DFT results

We ran LAK on SrPdGa$_3$ [Cmcm] (after r2SCAN structural relaxation, unit cell with c < a < b) and found that its ballistic conductance per unit area across the (001) plane is 0.363 ×10¹⁵ S/m², its ballistic conductance per unit area across the (100) plane is 0.338 ×10¹⁵ S/m², its ballistic conductance per unit area across the (010) plane is 0.281 ×10¹⁵ S/m², its ballistic conductance per unit area across the (110) plane is 0.333 ×10¹⁵ S/m², its ballistic conductance per unit area across the (101) plane is 0.351 ×10¹⁵ S/m² and its ballistic conductance per unit area across the (011) plane is 0.352 ×10¹⁵ S/m².
We ran PBEsol on NaBa$_2$O [Cmme] (r2SCAN-optimized geometry with lattice parameters a < c < b) (remark: without dispersion, so weakly bound layers or chains may lie too far apart) and found that its ballistic conductance per unit area across the (111) plane is 0.185 ×10¹⁵ S/m².
We ran PBEsol on BaAuSn$_3$ [I4mm] (DFT-r2SCAN optimised crystal structure) and found that its ballistic conductance per unit area across the (001) plane is 0.134 ×10¹⁵ S/m², its ballistic conductance per unit area across the (100) plane is 0.380 ×10¹⁵ S/m², its ballistic conductance per unit area across the (110) plane is 0.376 ×10¹⁵ S/m², its ballistic conductance per unit area across the (101) plane is 0.351 ×10¹⁵ S/m² and its ballistic conductance per unit area across the (111) plane is 0.362 ×10¹⁵ S/m².
When Pd$_5$InP [P4/mmm] (DFT-r2SCAN optimised crystal structure) is calculated with PBEsol, the ballistic conductance per unit area across the (001) plane is 0.298 ×10¹⁵ S/m², the ballistic conductance per unit area across the (100) plane is 0.212 ×10¹⁵ S/m², the ballistic conductance per unit area across the (110) plane is 0.224 ×10¹⁵ S/m², the ballistic conductance per unit area across the (101) plane is 0.238 ×10¹⁵ S/m² and the ballistic conductance per unit area across the (111) plane is 0.234 ×10¹⁵ S/m².
When RbCu$_4$Se$_3$ [P4/mmm] (DFT-r2SCAN optimised crystal structure) is calculated with HSE06, the ballistic conductance per unit area across the (001) plane is 0.0784 ×10¹⁵ S/m², the ballistic conductance per unit area across the (100) plane is 0.271 ×10¹⁵ S/m², the ballistic conductance per unit area across the (110) plane is 0.258 ×10¹⁵ S/m², the ballistic conductance per unit area across the (101) plane is 0.259 ×10¹⁵ S/m² and the ballistic conductance per unit area across the (111) plane is 0.252 ×10¹⁵ S/m².
When β-tantalum hemihydride (r2SCAN-optimized geometry with lattice parameters a < b < c) is calculated with HSE06, the ballistic conductance per unit area across the (001) plane is 0.725 ×10¹⁵ S/m², the ballistic conductance per unit area across the (100) plane is 0.888 ×10¹⁵ S/m², the ballistic conductance per unit area across the (010) plane is 0.738 ×10¹⁵ S/m², the ballistic conductance per unit area across the (110) plane is 0.819 ×10¹⁵ S/m², the ballistic conductance per unit area across the (101) plane is 0.828 ×10¹⁵ S/m² and the ballistic conductance per unit area across the (011) plane is 0.783 ×10¹⁵ S/m².
We ran LAK on KAu4In6 [P-6m2] (r2SCAN structure) and found that its ballistic conductance per unit area across the (0001) plane is 0.481 ×10¹⁵ S/m², its ballistic conductance per unit area across the (10$\bar{1}$0) plane is 0.359 ×10¹⁵ S/m², its ballistic conductance per unit area across the (11$\bar{2}$0) plane is 0.365 ×10¹⁵ S/m² and its ballistic conductance per unit area across the (10$\bar{1}$1) plane is 0.462 ×10¹⁵ S/m².
When Ni$_2$ZrSn [Fm$\bar{3}$m] (DFT-r2SCAN optimised crystal structure) is calculated with LAK, the ballistic conductance per unit area across the (001) plane is 0.508 ×10¹⁵ S/m², the ballistic conductance per unit area across the (110) plane is 0.523 ×10¹⁵ S/m² and the ballistic conductance per unit area across the (111) plane is 0.545 ×10¹⁵ S/m².
We ran r²SCAN on MoRhP [Pnma] (structure optimized with r2SCAN, axes chosen so that c > a > b) and found that its ballistic conductance per unit area across the (001) plane is 0.200 ×10¹⁵ S/m², its ballistic conductance per unit area across the (100) plane is 0.237 ×10¹⁵ S/m², its ballistic conductance per unit area across the (010) plane is 0.371 ×10¹⁵ S/m², its ballistic conductance per unit area across the (110) plane is 0.332 ×10¹⁵ S/m², its ballistic conductance per unit area across the (101) plane is 0.230 ×10¹⁵ S/m² and its ballistic conductance per unit area across the (011) plane is 0.339 ×10¹⁵ S/m².
We ran r²SCAN+SOC on Sc$_3$RuC$_4$ [Immm] (r2SCAN-optimized geometry with lattice parameters a < b < c) (remark: the lattice has imaginary phonons at 295 K in one or more functionals) and found that its ballistic conductance per unit area across the (111) plane is 0.319 ×10¹⁵ S/m².
When Sc$_3$TlB [Pm$\bar{3}$m] (DFT-r2SCAN optimised crystal structure) is calculated with HSE06, the ballistic conductance per unit area across the (001) plane is 0.413 ×10¹⁵ S/m², the ballistic conductance per unit area across the (110) plane is 0.390 ×10¹⁵ S/m² and the ballistic conductance per unit area across the (111) plane is 0.387 ×10¹⁵ S/m².
We ran HSE06 on Rh [Fm-3m] (r2SCAN structure) and found that its ballistic conductance per unit area across the (001) plane is 2.12 ×10¹⁵ S/m², its ballistic conductance per unit area across the (110) plane is 2.09 ×10¹⁵ S/m² and its ballistic conductance per unit area across the (111) plane is 1.97 ×10¹⁵ S/m².
When TaNi$_3$ [Pmmn] (r2SCAN-optimized geometry with lattice parameters a < c < b) is calculated with PBEsol, the ballistic conductance per unit area across the (001) plane is 0.352 ×10¹⁵ S/m², the ballistic conductance per unit area across the (100) plane is 0.614 ×10¹⁵ S/m², the ballistic conductance per unit area across the (010) plane is 0.688 ×10¹⁵ S/m², the ballistic conductance per unit area across the (110) plane is 0.608 ×10¹⁵ S/m², the ballistic conductance per unit area across the (101) plane is 0.541 ×10¹⁵ S/m² and the ballistic conductance per unit area across the (011) plane is 0.544 ×10¹⁵ S/m².
We ran LAK on η-MgZn2 [P63/mmc] (r2SCAN structure) and found that its ballistic conductance per unit area across the (0001) plane is 0.396 ×10¹⁵ S/m², its ballistic conductance per unit area across the (10$\bar{1}$0) plane is 0.423 ×10¹⁵ S/m², its ballistic conductance per unit area across the (11$\bar{2}$0) plane is 0.432 ×10¹⁵ S/m² and its ballistic conductance per unit area across the (10$\bar{1}$1) plane is 0.432 ×10¹⁵ S/m².
We ran HSE06 on silver subfluoride (Ag$_2$F) [P$\bar{3}$m1] (DFT-r2SCAN optimised crystal structure) and found that its ballistic conductance per unit area across the (0001) plane is 0.144 ×10¹⁵ S/m², its ballistic conductance per unit area across the (10$\bar{1}$0) plane is 0.385 ×10¹⁵ S/m², its ballistic conductance per unit area across the (11$\bar{2}$0) plane is 0.393 ×10¹⁵ S/m² and its ballistic conductance per unit area across the (10$\bar{1}$1) plane is 0.359 ×10¹⁵ S/m².
We ran r²SCAN on Ni$_2$In$_3$ [P$\bar{3}$m1] (DFT-r2SCAN optimised crystal structure) and found that its ballistic conductance per unit area across the (0001) plane is 0.429 ×10¹⁵ S/m², its ballistic conductance per unit area across the (10$\bar{1}$0) plane is 0.551 ×10¹⁵ S/m², its ballistic conductance per unit area across the (11$\bar{2}$0) plane is 0.539 ×10¹⁵ S/m² and its ballistic conductance per unit area across the (10$\bar{1}$1) plane is 0.524 ×10¹⁵ S/m².
When La3Sn5 [Cmcm] (r2SCAN structure, axes b < a < c) is calculated with HSE06, the ballistic conductance per unit area across the (111) plane is 0.268 ×10¹⁵ S/m².
We ran LAK on elemental tantalum (Ta) [Im$\bar{3}$m] (DFT-r2SCAN optimised crystal structure) and found that its ballistic conductance per unit area across the (001) plane is 1.69 ×10¹⁵ S/m², its ballistic conductance per unit area across the (110) plane is 1.63 ×10¹⁵ S/m² and its ballistic conductance per unit area across the (111) plane is 1.63 ×10¹⁵ S/m².
We ran PBEsol on eta2-CuAl [C2/m] (remark: not checked against measurements) and found that its ballistic conductance per unit area across the (111) plane is 0.642 ×10¹⁵ S/m² and its orientation-averaged ballistic conductance per unit area is 0.623 ×10¹⁵ S/m².
We ran r²SCAN+SOC on LuOs$_3$B$_2$ [P6/mmm] (DFT-r2SCAN optimised crystal structure) and found that its ballistic conductance per unit area across the (0001) plane is 0.549 ×10¹⁵ S/m², its ballistic conductance per unit area across the (10$\bar{1}$0) plane is 0.466 ×10¹⁵ S/m², its ballistic conductance per unit area across the (11$\bar{2}$0) plane is 0.464 ×10¹⁵ S/m² and its ballistic conductance per unit area across the (10$\bar{1}$1) plane is 0.525 ×10¹⁵ S/m².
When orthorhombic perovskite SrNbO$_3$ (r2SCAN-optimized geometry with lattice parameters a < c < b) is calculated with r²SCAN+SOC, the ballistic conductance per unit area across the (111) plane is 0.495 ×10¹⁵ S/m².
We ran HSE06 on SrPtIn [Pnma] (structure optimized with r2SCAN, axes chosen so that c > a > b) and found that its ballistic conductance per unit area across the (111) plane is 0.462 ×10¹⁵ S/m².
When ZrIr [Cmcm] (r2SCAN-optimized geometry with lattice parameters a < c < b) is calculated with r²SCAN, the ballistic conductance per unit area across the (111) plane is 0.548 ×10¹⁵ S/m².
When CrB-type ScSi [Cmcm] is calculated with TASK (remark: not checked against measurements), the ballistic conductance per unit area across the (111) plane is 0.599 ×10¹⁵ S/m² and the orientation-averaged ballistic conductance per unit area is 0.491 ×10¹⁵ S/m².
When Li$_2$AgAl [F$\bar{4}$3m] is calculated with LAK (remark: not checked against measurements), the ballistic conductance per unit area across the (001) plane is 0.851 ×10¹⁵ S/m², the ballistic conductance per unit area across the (110) plane is 0.830 ×10¹⁵ S/m², the ballistic conductance per unit area across the (111) plane is 0.860 ×10¹⁵ S/m² and the orientation-averaged ballistic conductance per unit area is 0.847 ×10¹⁵ S/m².
When NP-LaPdSn (structure optimized with r2SCAN, axes chosen so that c > a > b) is calculated with r²SCAN+SOC, the ballistic conductance per unit area across the (111) plane is 0.390 ×10¹⁵ S/m².
We ran r²SCAN on NaSn$_5$ [P$\bar{4}$2$_1$m] (DFT-r2SCAN optimised crystal structure) and found that its ballistic conductance per unit area across the (001) plane is 0.0338 ×10¹⁵ S/m², its ballistic conductance per unit area across the (100) plane is 0.277 ×10¹⁵ S/m², its ballistic conductance per unit area across the (110) plane is 0.324 ×10¹⁵ S/m², its ballistic conductance per unit area across the (101) plane is 0.230 ×10¹⁵ S/m² and its ballistic conductance per unit area across the (111) plane is 0.293 ×10¹⁵ S/m².
We ran LAK on BaZn$_2$Sn$_2$ [P4/nmm] (DFT-r2SCAN optimised crystal structure) and found that its ballistic conductance per unit area across the (001) plane is 0.107 ×10¹⁵ S/m², its ballistic conductance per unit area across the (100) plane is 0.388 ×10¹⁵ S/m², its ballistic conductance per unit area across the (110) plane is 0.348 ×10¹⁵ S/m², its ballistic conductance per unit area across the (101) plane is 0.365 ×10¹⁵ S/m² and its ballistic conductance per unit area across the (111) plane is 0.337 ×10¹⁵ S/m².
When HfOsGe [P$\bar{6}$2m] (DFT-r2SCAN optimised crystal structure) is calculated with LAK, the ballistic conductance per unit area across the (0001) plane is 0.752 ×10¹⁵ S/m², the ballistic conductance per unit area across the (10$\bar{1}$0) plane is 0.232 ×10¹⁵ S/m², the ballistic conductance per unit area across the (11$\bar{2}$0) plane is 0.231 ×10¹⁵ S/m² and the ballistic conductance per unit area across the (10$\bar{1}$1) plane is 0.655 ×10¹⁵ S/m².
We ran r²SCAN on SrHg$_2$ [P6/mmm] (DFT-r2SCAN optimised crystal structure) (remark: the lattice has imaginary phonons at 295 K in one or more functionals) and found that its ballistic conductance per unit area across the (0001) plane is 0.380 ×10¹⁵ S/m², its ballistic conductance per unit area across the (10$\bar{1}$0) plane is 0.437 ×10¹⁵ S/m², its ballistic conductance per unit area across the (11$\bar{2}$0) plane is 0.425 ×10¹⁵ S/m² and its ballistic conductance per unit area across the (10$\bar{1}$1) plane is 0.466 ×10¹⁵ S/m².
When B20 cobalt monosilicide (DFT-r2SCAN optimised crystal structure) is calculated with HSE06 (remark: its Fermi surface is small, so slight doping could change this greatly), the ballistic conductance per unit area across the (001) plane is 0.0233 ×10¹⁵ S/m², the ballistic conductance per unit area across the (110) plane is 0.0232 ×10¹⁵ S/m² and the ballistic conductance per unit area across the (111) plane is 0.0234 ×10¹⁵ S/m².
We ran HSE06 on Mg2Hg [Pnma] (r2SCAN structure, axes b < a < c) and found that its ballistic conductance per unit area across the (001) plane is 0.586 ×10¹⁵ S/m², its ballistic conductance per unit area across the (100) plane is 0.584 ×10¹⁵ S/m², its ballistic conductance per unit area across the (010) plane is 0.557 ×10¹⁵ S/m², its ballistic conductance per unit area across the (110) plane is 0.611 ×10¹⁵ S/m², its ballistic conductance per unit area across the (101) plane is 0.583 ×10¹⁵ S/m² and its ballistic conductance per unit area across the (011) plane is 0.586 ×10¹⁵ S/m².